First-principles data

Ba2CaMoO6 (C2/m, No. 12) by r²SCAN => effective mass of electrons 0.98 m_e
BaReF8 (P4/nmm) by r²SCAN shifted to the HSE06 gap => ordinary refractive index at 589 nm 1.73, index of refraction along c at a wavelength of 589 nm 1.69
BaRhGa3 (Imma, No. 74) by r²SCAN => free-carrier plasma frequency 2.02 eV, rms Fermi velocity ⟨v_F²⟩^(1/2) 3.19 ×10⁵ m/s, ρ·λ 40.9 ×10⁻¹⁶ Ω m², ħω_p,min 1.95 eV, Drude plasma energy (maximum over directions) 2.06 eV, resistivity × MFP along the best axis 39.3 ×10⁻¹⁶ Ω m²
TlCaSbI6 (P312, No. 149) by r²SCAN+rVV10 => number of 6s electrons per thallium atom in filled states 2.0, DOS-weighted average of E − E_VBM over occupied Tl 6s states -4.13 eV, number of 6p electrons per thallium atom in filled states 1.0, number of 5s electrons per antimony atom in filled states 2.0, DOS-weighted average of E − E_VBM over occupied Sb 5s states -8.26 eV, number of 5p electrons per antimony atom in filled states 2.4
Cu3SnS4 (I-42m, No. 121) by r²SCAN => tin electric field gradient (Vzz) -0.20 ×10²¹ V/m², (Vxx − Vyy)/Vzz at the Sn site 0.00, sulfur electric field gradient (Vzz) 10.6 ×10²¹ V/m², (Vxx − Vyy)/Vzz at the S site 0.02, magnitude of e²qQ/h at the S site 17.8 MHz, highest pure quadrupole resonance frequency of sulfur 8.88 MHz
YAl3C3 (P63/mmc, No. 194) by HSE06 => calculated band gap Eg 0.60 eV
La2InTe (Pmmm, No. 47) by r²SCAN+rVV10 => L* 67, CIELAB a* 2, CIELAB b* 8, C*ab 9
Ca5Ge2P6 (Pbam) by r²SCAN => number of 4s electrons per germanium atom in filled states 1.3, DOS-weighted average of E − E_VBM over occupied Ge 4s states -9.87 eV, number of 4p electrons per germanium atom in filled states 2.5, number of 3p electrons per phosphorus atom in filled states 4.4, DOS-weighted average of E − E_VBM over occupied P 3p states -2.29 eV